{"compound": "chalcopyrite silver aluminium sulfide", "space_group": "I-42d, tetragonal", "method": "DFT (r2SCAN)", "r2SCAN phonon thermal conductivity in the a direction at room temperature from Boltzmann transport theory [W/m-K]": 1.14, "BTE-calculated b-direction phonon thermal conductivity κph at room temperature in r2SCAN [W/m-K]": 1.14, "c-axis phonon thermal conductivity κph at room temperature (Boltzmann transport equation, r²SCAN meta-GGA) [W/m-K]": 1.08, "cutoff MFP giving half of the total lattice thermal conductivity at room temperature by the BTE with the r2SCAN meta-GGA [nm]": 5.2, "mean κ_lat at room temperature with no phonon–isotope scattering (r2SCAN phonon BTE) [W/m-K]": 1.12, "four-phonon contribution to the total scattering rate of heat-carrying phonons at room temperature (BTE, r2SCAN) [%]": 30.9}
{"compound": "wurtzite BeO", "space_group": "P63mc", "method": "DFT (r2SCAN)", "r2SCAN phonon thermal conductivity in the a direction at room temperature from Boltzmann transport theory [W/m-K]": 380.94, "BTE-calculated b-direction phonon thermal conductivity κph at room temperature in r2SCAN [W/m-K]": 380.94, "c-axis phonon thermal conductivity κph at room temperature (Boltzmann transport equation, r²SCAN meta-GGA) [W/m-K]": 377.05, "cutoff MFP giving half of the total lattice thermal conductivity at room temperature by the BTE with the r2SCAN meta-GGA [nm]": 103.2, "mean κ_lat at room temperature with no phonon–isotope scattering (r2SCAN phonon BTE) [W/m-K]": 386.85, "four-phonon contribution to the total scattering rate of heat-carrying phonons at room temperature (BTE, r2SCAN) [%]": 5.0, "experiment": "thermal conductivity 370 W/(m K) (bromellite, in the basal plane), thermal conductivity 270 W/(m K) (ceramic, 323 K, 99.5% BeO)"}
{"compound": "MgCdGe2P4", "space_group": "I-4", "method": "r²SCAN+rVV10", "r2SCAN phonon thermal conductivity in the a direction at room temperature from Boltzmann transport theory [W/m-K]": 13.85, "BTE-calculated b-direction phonon thermal conductivity κph at room temperature in r2SCAN [W/m-K]": 13.85, "c-axis phonon thermal conductivity κph at room temperature (Boltzmann transport equation, r²SCAN meta-GGA) [W/m-K]": 12.70, "cutoff MFP giving half of the total lattice thermal conductivity at room temperature by the BTE with the r2SCAN meta-GGA [nm]": 288.1, "mean κ_lat at room temperature with no phonon–isotope scattering (r2SCAN phonon BTE) [W/m-K]": 14.12, "four-phonon contribution to the total scattering rate of heat-carrying phonons at room temperature (BTE, r2SCAN) [%]": 9.4}
{"compound": "Cu2CdSiTe2S2", "space_group": "Fmm2, orthorhombic", "method": "DFT (r2SCAN)", "r2SCAN phonon thermal conductivity in the a direction at room temperature from Boltzmann transport theory [W/m-K]": 2.72, "BTE-calculated b-direction phonon thermal conductivity κph at room temperature in r2SCAN [W/m-K]": 2.46, "c-axis phonon thermal conductivity κph at room temperature (Boltzmann transport equation, r²SCAN meta-GGA) [W/m-K]": 2.00, "cutoff MFP giving half of the total lattice thermal conductivity at room temperature by the BTE with the r2SCAN meta-GGA [nm]": 68.9, "mean κ_lat at room temperature with no phonon–isotope scattering (r2SCAN phonon BTE) [W/m-K]": 2.42, "four-phonon contribution to the total scattering rate of heat-carrying phonons at room temperature (BTE, r2SCAN) [%]": 15.6}
{"compound": "magnesium bismuthate", "space_group": "P42/mnm, tetragonal", "method": "DFT (r2SCAN)", "r2SCAN phonon thermal conductivity in the a direction at room temperature from Boltzmann transport theory [W/m-K]": 13.29, "BTE-calculated b-direction phonon thermal conductivity κph at room temperature in r2SCAN [W/m-K]": 13.29, "c-axis phonon thermal conductivity κph at room temperature (Boltzmann transport equation, r²SCAN meta-GGA) [W/m-K]": 13.86, "cutoff MFP giving half of the total lattice thermal conductivity at room temperature by the BTE with the r2SCAN meta-GGA [nm]": 74.6, "mean κ_lat at room temperature with no phonon–isotope scattering (r2SCAN phonon BTE) [W/m-K]": 13.52, "four-phonon contribution to the total scattering rate of heat-carrying phonons at room temperature (BTE, r2SCAN) [%]": 4.6}
{"compound": "CuCd2GaSe4", "space_group": "I-42m, tetragonal", "method": "DFT (r2SCAN)", "r2SCAN phonon thermal conductivity in the a direction at room temperature from Boltzmann transport theory [W/m-K]": 3.81, "BTE-calculated b-direction phonon thermal conductivity κph at room temperature in r2SCAN [W/m-K]": 3.81, "c-axis phonon thermal conductivity κph at room temperature (Boltzmann transport equation, r²SCAN meta-GGA) [W/m-K]": 3.57, "cutoff MFP giving half of the total lattice thermal conductivity at room temperature by the BTE with the r2SCAN meta-GGA [nm]": 110.1, "mean κ_lat at room temperature with no phonon–isotope scattering (r2SCAN phonon BTE) [W/m-K]": 3.76, "four-phonon contribution to the total scattering rate of heat-carrying phonons at room temperature (BTE, r2SCAN) [%]": 17.7}
{"compound": "TaRhSn", "space_group": "F-43m, cubic", "method": "DFT (r2SCAN)", "r2SCAN phonon thermal conductivity in the a direction at room temperature from Boltzmann transport theory [W/m-K]": 19.12, "BTE-calculated b-direction phonon thermal conductivity κph at room temperature in r2SCAN [W/m-K]": 19.12, "c-axis phonon thermal conductivity κph at room temperature (Boltzmann transport equation, r²SCAN meta-GGA) [W/m-K]": 19.12, "cutoff MFP giving half of the total lattice thermal conductivity at room temperature by the BTE with the r2SCAN meta-GGA [nm]": 59.1, "mean κ_lat at room temperature with no phonon–isotope scattering (r2SCAN phonon BTE) [W/m-K]": 19.49, "four-phonon contribution to the total scattering rate of heat-carrying phonons at room temperature (BTE, r2SCAN) [%]": 3.2}
{"compound": "K4ZnP2", "space_group": "R-3m", "method": "r²SCAN+rVV10", "r2SCAN phonon thermal conductivity in the a direction at room temperature from Boltzmann transport theory [W/m-K]": 1.69, "BTE-calculated b-direction phonon thermal conductivity κph at room temperature in r2SCAN [W/m-K]": 1.69, "c-axis phonon thermal conductivity κph at room temperature (Boltzmann transport equation, r²SCAN meta-GGA) [W/m-K]": 1.41, "cutoff MFP giving half of the total lattice thermal conductivity at room temperature by the BTE with the r2SCAN meta-GGA [nm]": 16.3, "mean κ_lat at room temperature with no phonon–isotope scattering (r2SCAN phonon BTE) [W/m-K]": 1.60, "four-phonon contribution to the total scattering rate of heat-carrying phonons at room temperature (BTE, r2SCAN) [%]": 9.5}
{"compound": "MgZn2Te3", "space_group": "Cc, monoclinic", "method": "r²SCAN+rVV10", "r2SCAN phonon thermal conductivity in the a direction at room temperature from Boltzmann transport theory [W/m-K]": 12.14, "BTE-calculated b-direction phonon thermal conductivity κph at room temperature in r2SCAN [W/m-K]": 11.35, "c-axis phonon thermal conductivity κph at room temperature (Boltzmann transport equation, r²SCAN meta-GGA) [W/m-K]": 12.58, "cutoff MFP giving half of the total lattice thermal conductivity at room temperature by the BTE with the r2SCAN meta-GGA [nm]": 382.1, "mean κ_lat at room temperature with no phonon–isotope scattering (r2SCAN phonon BTE) [W/m-K]": 12.28, "four-phonon contribution to the total scattering rate of heat-carrying phonons at room temperature (BTE, r2SCAN) [%]": 21.5}
{"compound": "CdZn4Se5", "space_group": "I-4m2, tetragonal", "method": "r²SCAN+rVV10", "r2SCAN phonon thermal conductivity in the a direction at room temperature from Boltzmann transport theory [W/m-K]": 8.13, "BTE-calculated b-direction phonon thermal conductivity κph at room temperature in r2SCAN [W/m-K]": 8.13, "c-axis phonon thermal conductivity κph at room temperature (Boltzmann transport equation, r²SCAN meta-GGA) [W/m-K]": 5.03, "cutoff MFP giving half of the total lattice thermal conductivity at room temperature by the BTE with the r2SCAN meta-GGA [nm]": 78.9, "mean κ_lat at room temperature with no phonon–isotope scattering (r2SCAN phonon BTE) [W/m-K]": 7.30, "four-phonon contribution to the total scattering rate of heat-carrying phonons at room temperature (BTE, r2SCAN) [%]": 20.0}
{"compound": "CaZnSi2O6 clinopyroxene", "method": "DFT (r2SCAN)", "r2SCAN phonon thermal conductivity in the a direction at room temperature from Boltzmann transport theory [W/m-K]": 4.20, "BTE-calculated b-direction phonon thermal conductivity κph at room temperature in r2SCAN [W/m-K]": 3.79, "c-axis phonon thermal conductivity κph at room temperature (Boltzmann transport equation, r²SCAN meta-GGA) [W/m-K]": 7.52, "cutoff MFP giving half of the total lattice thermal conductivity at room temperature by the BTE with the r2SCAN meta-GGA [nm]": 17.1, "mean κ_lat at room temperature with no phonon–isotope scattering (r2SCAN phonon BTE) [W/m-K]": 5.30, "four-phonon contribution to the total scattering rate of heat-carrying phonons at room temperature (BTE, r2SCAN) [%]": 9.0}
{"compound": "ZnInAsTe", "space_group": "R3m, rhombohedral", "method": "r²SCAN+rVV10", "r2SCAN phonon thermal conductivity in the a direction at room temperature from Boltzmann transport theory [W/m-K]": 13.22, "BTE-calculated b-direction phonon thermal conductivity κph at room temperature in r2SCAN [W/m-K]": 13.22, "c-axis phonon thermal conductivity κph at room temperature (Boltzmann transport equation, r²SCAN meta-GGA) [W/m-K]": 10.54, "cutoff MFP giving half of the total lattice thermal conductivity at room temperature by the BTE with the r2SCAN meta-GGA [nm]": 198.7, "mean κ_lat at room temperature with no phonon–isotope scattering (r2SCAN phonon BTE) [W/m-K]": 12.51, "four-phonon contribution to the total scattering rate of heat-carrying phonons at room temperature (BTE, r2SCAN) [%]": 15.2}
{"compound": "epsilon-silver vanadium oxide", "space_group": "C2/m, monoclinic", "method": "DFT (r2SCAN)", "r2SCAN phonon thermal conductivity in the a direction at room temperature from Boltzmann transport theory [W/m-K]": 1.13, "BTE-calculated b-direction phonon thermal conductivity κph at room temperature in r2SCAN [W/m-K]": 3.14, "c-axis phonon thermal conductivity κph at room temperature (Boltzmann transport equation, r²SCAN meta-GGA) [W/m-K]": 1.18, "cutoff MFP giving half of the total lattice thermal conductivity at room temperature by the BTE with the r2SCAN meta-GGA [nm]": 2.4, "mean κ_lat at room temperature with no phonon–isotope scattering (r2SCAN phonon BTE) [W/m-K]": 1.89, "four-phonon contribution to the total scattering rate of heat-carrying phonons at room temperature (BTE, r2SCAN) [%]": 13.6}
{"compound": "Cd3ZnS4", "space_group": "I-42m", "method": "DFT (r2SCAN)", "r2SCAN phonon thermal conductivity in the a direction at room temperature from Boltzmann transport theory [W/m-K]": 9.90, "BTE-calculated b-direction phonon thermal conductivity κph at room temperature in r2SCAN [W/m-K]": 9.90, "c-axis phonon thermal conductivity κph at room temperature (Boltzmann transport equation, r²SCAN meta-GGA) [W/m-K]": 9.04, "cutoff MFP giving half of the total lattice thermal conductivity at room temperature by the BTE with the r2SCAN meta-GGA [nm]": 172.0, "mean κ_lat at room temperature with no phonon–isotope scattering (r2SCAN phonon BTE) [W/m-K]": 10.01, "four-phonon contribution to the total scattering rate of heat-carrying phonons at room temperature (BTE, r2SCAN) [%]": 25.4}
{"compound": "Ge2SeS", "space_group": "P21/m, monoclinic", "method": "r²SCAN+rVV10", "r2SCAN phonon thermal conductivity in the a direction at room temperature from Boltzmann transport theory [W/m-K]": 3.13, "BTE-calculated b-direction phonon thermal conductivity κph at room temperature in r2SCAN [W/m-K]": 8.35, "c-axis phonon thermal conductivity κph at room temperature (Boltzmann transport equation, r²SCAN meta-GGA) [W/m-K]": 1.24, "cutoff MFP giving half of the total lattice thermal conductivity at room temperature by the BTE with the r2SCAN meta-GGA [nm]": 24.3, "mean κ_lat at room temperature with no phonon–isotope scattering (r2SCAN phonon BTE) [W/m-K]": 4.43, "four-phonon contribution to the total scattering rate of heat-carrying phonons at room temperature (BTE, r2SCAN) [%]": 10.0}
{"compound": "Sr2Sn", "space_group": "Pnma, orthorhombic", "method": "DFT (r2SCAN)", "r2SCAN phonon thermal conductivity in the a direction at room temperature from Boltzmann transport theory [W/m-K]": 1.02, "BTE-calculated b-direction phonon thermal conductivity κph at room temperature in r2SCAN [W/m-K]": 1.08, "c-axis phonon thermal conductivity κph at room temperature (Boltzmann transport equation, r²SCAN meta-GGA) [W/m-K]": 1.06, "cutoff MFP giving half of the total lattice thermal conductivity at room temperature by the BTE with the r2SCAN meta-GGA [nm]": 11.6, "mean κ_lat at room temperature with no phonon–isotope scattering (r2SCAN phonon BTE) [W/m-K]": 1.06, "four-phonon contribution to the total scattering rate of heat-carrying phonons at room temperature (BTE, r2SCAN) [%]": 9.0}
{"compound": "Ga2CS", "space_group": "I-42d, tetragonal", "method": "DFT (r2SCAN)", "r2SCAN phonon thermal conductivity in the a direction at room temperature from Boltzmann transport theory [W/m-K]": 21.11, "BTE-calculated b-direction phonon thermal conductivity κph at room temperature in r2SCAN [W/m-K]": 21.11, "c-axis phonon thermal conductivity κph at room temperature (Boltzmann transport equation, r²SCAN meta-GGA) [W/m-K]": 29.24, "cutoff MFP giving half of the total lattice thermal conductivity at room temperature by the BTE with the r2SCAN meta-GGA [nm]": 201.0, "mean κ_lat at room temperature with no phonon–isotope scattering (r2SCAN phonon BTE) [W/m-K]": 24.49, "four-phonon contribution to the total scattering rate of heat-carrying phonons at room temperature (BTE, r2SCAN) [%]": 4.3}
{"compound": "SrMg2Bi2", "space_group": "P-3m1", "method": "r²SCAN+rVV10", "r2SCAN phonon thermal conductivity in the a direction at room temperature from Boltzmann transport theory [W/m-K]": 5.71, "BTE-calculated b-direction phonon thermal conductivity κph at room temperature in r2SCAN [W/m-K]": 5.71, "c-axis phonon thermal conductivity κph at room temperature (Boltzmann transport equation, r²SCAN meta-GGA) [W/m-K]": 5.58, "cutoff MFP giving half of the total lattice thermal conductivity at room temperature by the BTE with the r2SCAN meta-GGA [nm]": 43.0, "mean κ_lat at room temperature with no phonon–isotope scattering (r2SCAN phonon BTE) [W/m-K]": 5.71, "four-phonon contribution to the total scattering rate of heat-carrying phonons at room temperature (BTE, r2SCAN) [%]": 11.9}
{"compound": "ZnGeAsP", "space_group": "I212121, orthorhombic", "method": "DFT (r2SCAN)", "r2SCAN phonon thermal conductivity in the a direction at room temperature from Boltzmann transport theory [W/m-K]": 22.28, "BTE-calculated b-direction phonon thermal conductivity κph at room temperature in r2SCAN [W/m-K]": 23.37, "c-axis phonon thermal conductivity κph at room temperature (Boltzmann transport equation, r²SCAN meta-GGA) [W/m-K]": 22.33, "cutoff MFP giving half of the total lattice thermal conductivity at room temperature by the BTE with the r2SCAN meta-GGA [nm]": 297.3, "mean κ_lat at room temperature with no phonon–isotope scattering (r2SCAN phonon BTE) [W/m-K]": 23.60, "four-phonon contribution to the total scattering rate of heat-carrying phonons at room temperature (r2SCAN) [%]": 7.6}
{"compound": "tricalcium tungstate", "space_group": "P21/c, monoclinic", "method": "DFT (r2SCAN)", "r2SCAN phonon thermal conductivity in the a direction at room temperature from Boltzmann transport theory [W/m-K]": 2.81, "BTE-calculated b-direction phonon thermal conductivity κph at room temperature in r2SCAN [W/m-K]": 2.62, "c-axis phonon thermal conductivity κph at room temperature (Boltzmann transport equation, r²SCAN meta-GGA) [W/m-K]": 2.73, "cutoff MFP giving half of the total lattice thermal conductivity at room temperature by the BTE with the r2SCAN meta-GGA [nm]": 19.9, "mean κ_lat at room temperature with no phonon–isotope scattering (r2SCAN phonon BTE) [W/m-K]": 2.75, "four-phonon contribution to the total scattering rate of heat-carrying phonons at room temperature (BTE, r2SCAN) [%]": 17.3}
{"compound": "orthorhombic magnesium tin nitride", "method": "DFT (r2SCAN)", "r2SCAN phonon thermal conductivity in the a direction at room temperature from Boltzmann transport theory [W/m-K]": 43.67, "BTE-calculated b-direction phonon thermal conductivity κph at room temperature in r2SCAN [W/m-K]": 43.35, "c-axis phonon thermal conductivity κph at room temperature (Boltzmann transport equation, r²SCAN meta-GGA) [W/m-K]": 47.83, "cutoff MFP giving half of the total lattice thermal conductivity at room temperature by the BTE with the r2SCAN meta-GGA [nm]": 395.7, "mean κ_lat at room temperature with no phonon–isotope scattering (r2SCAN phonon BTE) [W/m-K]": 49.69, "four-phonon contribution to the total scattering rate of heat-carrying phonons at room temperature (BTE, r2SCAN) [%]": 2.5}
{"compound": "Cd2SeS", "space_group": "P3m1, trigonal", "method": "DFT (r2SCAN)", "r2SCAN phonon thermal conductivity in the a direction at room temperature from Boltzmann transport theory [W/m-K]": 8.15, "BTE-calculated b-direction phonon thermal conductivity κph at room temperature in r2SCAN [W/m-K]": 8.15, "c-axis phonon thermal conductivity κph at room temperature (Boltzmann transport equation, r²SCAN meta-GGA) [W/m-K]": 8.04, "cutoff MFP giving half of the total lattice thermal conductivity at room temperature by the BTE with the r2SCAN meta-GGA [nm]": 207.6, "mean κ_lat at room temperature with no phonon–isotope scattering (r2SCAN phonon BTE) [W/m-K]": 8.31, "four-phonon contribution to the total scattering rate of heat-carrying phonons at room temperature (BTE, r2SCAN) [%]": 36.2}
{"compound": "InSiS3", "space_group": "P-31m, trigonal", "method": "r²SCAN+rVV10", "r2SCAN phonon thermal conductivity in the a direction at room temperature from Boltzmann transport theory [W/m-K]": 6.84, "BTE-calculated b-direction phonon thermal conductivity κph at room temperature in r2SCAN [W/m-K]": 6.84, "c-axis phonon thermal conductivity κph at room temperature (Boltzmann transport equation, r²SCAN meta-GGA) [W/m-K]": 2.12, "cutoff MFP giving half of the total lattice thermal conductivity at room temperature by the BTE with the r2SCAN meta-GGA [nm]": 89.1, "mean κ_lat at room temperature with no phonon–isotope scattering (r2SCAN phonon BTE) [W/m-K]": 5.29, "four-phonon contribution to the total scattering rate of heat-carrying phonons at room temperature (BTE, r2SCAN) [%]": 6.4}
{"compound": "Cd4ZnS5", "space_group": "R3m", "method": "DFT (r2SCAN)", "r2SCAN phonon thermal conductivity in the a direction at room temperature from Boltzmann transport theory [W/m-K]": 7.83, "BTE-calculated b-direction phonon thermal conductivity κph at room temperature in r2SCAN [W/m-K]": 7.83, "c-axis phonon thermal conductivity κph at room temperature (Boltzmann transport equation, r²SCAN meta-GGA) [W/m-K]": 6.96, "cutoff MFP giving half of the total lattice thermal conductivity at room temperature by the BTE with the r2SCAN meta-GGA [nm]": 107.0, "mean κ_lat at room temperature with no phonon–isotope scattering (r2SCAN phonon BTE) [W/m-K]": 7.79, "four-phonon contribution to the total scattering rate of heat-carrying phonons at room temperature (r2SCAN) [%]": 27.5}